## Ir/Ir(111), single adatom at an A-type step with alternating Ir and Ta edge atoms
r²SCAN+rVV10 results
remark: the added element's arrangement is assumed
first-neighbor distance to Ir at the foot of the step: 2.55 angstrom
Bader charge at the step's foot: -0.34 e
magnitude of the Hirshfeld spin moment at the step's foot: 0.00 μ_B